Calculated properties

4H-SiC (space group P63mc), Cl on C's site next to P on Si's site, 4H polytype, charge -1, spin 1/2, on the hexagonal site of C and the quasi-cubic site of Si, about C1 symmetry / HSE / net spin on all the C atoms 0.29 electrons / net spin on all the Cl atoms 0.02 electrons / net spin on all the P atoms 0.00 electrons / net spin on all the Si atoms 0.68 electrons
the gas-phase ion-pair formation e⁻ + LaCl3(CO) → LaCl3⁻ + CO⁺ + e⁻ / r2SCAN-D4//ωB97X-D3(BJ) (remark: not checked against measurements) / thermochemical threshold energy at 0 K 12.83 eV
Mo3Si (space group Pm-3n), randomly placed interstitial O atoms, 3.1 per 100 lattice sites, atoms at rest, averaged over directions / r2SCAN + Kubo-Greenwood on PBEsol geometries (remark: not checked against measurements; the interstitials may not be on their most stable site; another site could change it twofold or more) / residual resistivity 42.1 μΩ cm / residual resistivity per defect concentration 13 μΩ cm per % of sites
H transfer from NH$_3$* to Me-amd* to form HMe-amd* and NH$_2$* on Co(0001), HMe-amd: N,N'-dimethylacetamidine, Me-amd: N,N'-dimethylacetamidinate / RPBE//rev-vdW-DF2 / activation barrier from the separately adsorbed reactants 1.21 eV